Formula & Space group & Case & Theory & Remark & Result \\
\hline
rutile germanium oxide & P4$_{2}$/mnm & Ni$_{\mathrm{Ge}}$ defect, spin state with total moment 0 μB for defect charge 0 and 1 μB for defect charge -1 & HISS & such values missed their lab check & E$_{em}$ for electron capture at q = 0 (vertical, if radiative) 2.54 eV; vertical photoionization energy for electron emission from charge state -1 4.69 eV; vertical photoluminescence energy for hole capture at charge -1 0.35 eV; vertical hole photoionization energy of the defect in charge state 0 2.50 eV \\
monoclinic zirconium oxide & - & Se$_{\mathrm{O}}$ defect, O site in a shell of 4 Zr, mean radius 2.21 Å, charge states +4 and +3 with net moments of 0 μB and 1 μB respectively, the +3 state being metastable & DFT (r2SCAN) & it has rearranged away from the named sites; one charge is never the lowest (negative U); such energies were too low in their lab check & E$_{em}$ for electron capture at q = +4 (vertical, if radiative) 0.51 eV \\
β-gallia & C2/m & P$_{\mathrm{O}}$ defect, O site in a shell of 3 Ga, mean radius 1.87 Å, charge states +2 and +1 with net moments of 1 μB and 0 μB respectively, the +2 state being metastable & DD-r²SCAN & one charge is never the lowest (negative U); the host also self-traps holes; such values missed their lab check & vertical photoluminescence energy for hole capture at charge +1 0.63 eV; vertical hole photoionization energy of the defect in charge state +2 3.00 eV \\
silicon-I & - & As$_{\mathrm{Si}}$–Si$_{\mathrm{i}}$ complex, μ$_{tot}$(q = +2) = 1 μB, μ$_{tot}$(q = +1) = 0 μB, q = +1 in a metastable atomic configuration & DFT (r2SCAN) & one charge is never the lowest (negative U); it has rearranged away from the named sites; the pair isn't bound at some charges; such energies were too low in their lab check & E$_{em}$ for electron capture at q = +2 (vertical, if radiative) 0.46 eV; vertical hole photoionization energy of the defect in charge state +2 0.31 eV \\
alpha-aluminium oxide & - & C$_{\mathrm{O}}$–H$_{\mathrm{i}}$ complex, μ$_{tot}$(q = +2) = 1 μB, μ$_{tot}$(q = +1) = 0 μB, q = +2 in a metastable atomic configuration & DD-r²SCAN & one charge is never the lowest (negative U); such values missed their lab check & E$_{em}$ for electron capture at q = +2 (vertical, if radiative) 4.98 eV; vertical photoionization energy for electron emission from charge state +1 9.00 eV; vertical photoluminescence energy for hole capture at charge +1 1.15 eV; vertical hole photoionization energy of the defect in charge state +2 5.17 eV \\
rutile (titania) & - & Mo$_{\mathrm{Ti}}$ defect, spin state with total moment 0 μB for defect charge +2 and 1 μB for defect charge +1 & DD-r²SCAN & depends on the cell's size; the host also self-traps holes; such values missed their lab check & vertical photoluminescence energy for hole capture at charge +1 1.18 eV; vertical hole photoionization energy of the defect in charge state +2 3.27 eV \\
zinc-blende aluminum arsenide & - & Al$_{\mathrm{As}}$ defect, spin state with total moment 3 μB for defect charge +1 and 2 μB for defect charge 0 & DD-r²SCAN & such values missed their lab check & E$_{em}$ for electron capture at q = +1 (vertical, if radiative) 1.19 eV; vertical photoionization energy for electron emission from charge state 0 1.80 eV; vertical photoluminescence energy for hole capture at charge 0 0.55 eV; vertical hole photoionization energy of the defect in charge state +1 1.15 eV \\
monoclinic HfO2 & P21/c & Sr on Hf's site next to a vacancy of O, on the O site with 3 Hf neighbours at a mean 2.08 Å, net spin 0 μB at charge +2 and 1 μB at charge +1, in a metastable form at charge +1 & DD-r²SCAN & one charge is never the lowest (negative U); such values missed their lab check & E$_{em}$ for electron capture at q = +2 (vertical, if radiative) 0.97 eV; vertical photoionization energy for electron emission from charge state +1 3.67 eV \\
cubic yttrium(III) oxide & - & N$_{\mathrm{O}}$ defect, spin state with total moment 1 μB for defect charge 0 and 0 μB for defect charge -1 & HISS & the host also self-traps holes; such values missed their lab check & vertical photoluminescence energy for hole capture at charge -1 2.05 eV; vertical hole photoionization energy of the defect in charge state 0 4.35 eV \\
2H-aluminum nitride & - & Ga$_{\mathrm{Al}}$–V$_{\mathrm{N}}$ complex, spin state with total moment 1 μB for defect charge +2 and 0 μB for defect charge +1 & DFT (r2SCAN) & such energies were too low in their lab check & E$_{em}$ for electron capture at q = +2 (vertical, if radiative) 3.44 eV; vertical hole photoionization energy of the defect in charge state +2 1.46 eV \\
alpha-gallium(III) nitride & - & Fe$_{\mathrm{Ga}}$–V$_{\mathrm{N}}$ complex, μ$_{tot}$(q = +3) = 5 μB, μ$_{tot}$(q = +2) = 4 μB, q = +2 in a metastable atomic configuration & DD-r²SCAN & such values missed their lab check & E$_{em}$ for electron capture at q = +3 (vertical, if radiative) 2.08 eV; vertical hole photoionization energy of the defect in charge state +3 1.61 eV \\
zircon-type hafnium orthosilicate & - & Fe$_{\mathrm{Hf}}$ defect, μ$_{tot}$(q = +1) = 7 μB, μ$_{tot}$(q = 0) = 6 μB, q = +1 in a metastable atomic configuration & DD-r²SCAN & the spin is unsure; such values missed their lab check & E$_{em}$ for electron capture at q = +1 (vertical, if radiative) 6.11 eV; vertical hole photoionization energy of the defect in charge state +1 2.48 eV \\
MgO & Fm-3m & vacancy of Mg, net spin 4 μB at charge +2 and 3 μB at charge +1 & DFT (r2SCAN) & the spin is unsure; one charge would lose its carrier to a band; depends on the cell's size; such energies were too low in their lab check & E$_{em}$ for electron capture at q = +2 (vertical, if radiative) 5.63 eV; vertical hole photoionization energy of the defect in charge state +2 0.06 eV \\
zinc-blende ZnSe & - & Au$_{\mathrm{Zn}}$ defect, spin state with total moment 2 μB for defect charge +1 and 1 μB for defect charge 0 & DD-r²SCAN & such values missed their lab check & E$_{em}$ for electron capture at q = +1 (vertical, if radiative) 2.35 eV; vertical hole photoionization energy of the defect in charge state +1 0.46 eV \\
ZnTe (zinc telluride) & F$\bar{4}$3m & Cu$_{\mathrm{Zn}}$ defect, spin state with total moment 1 μB for defect charge 0 and 0 μB for defect charge -1 & DFT (r2SCAN) & depends on the cell's size; such energies were too low in their lab check & E$_{em}$ for electron capture at q = 0 (vertical, if radiative) 1.54 eV; vertical photoionization energy for electron emission from charge state -1 1.66 eV; vertical photoluminescence energy for hole capture at charge -1 0.14 eV; vertical hole photoionization energy of the defect in charge state 0 0.26 eV \\
zinc-blende GaP & F-43m & Nb on Ga's site, net spin 1 μB at charge +1 and 2 μB at charge 0 & DD-r²SCAN & such values missed their lab check & E$_{em}$ for electron capture at q = +1 (vertical, if radiative) 1.73 eV; vertical photoionization energy for electron emission from charge state 0 1.97 eV; vertical photoluminescence energy for hole capture at charge 0 0.38 eV; vertical hole photoionization energy of the defect in charge state +1 0.62 eV \\